Calculated properties

DFT (LDA) predicts that HfZr3O8 in P1 (remark: doubtful: it includes the strain energy of another functional's geometry) has a mixing energy relative to HfO₂ and ZrO₂ in the P21/c structure of 0.614 meV atom⁻¹.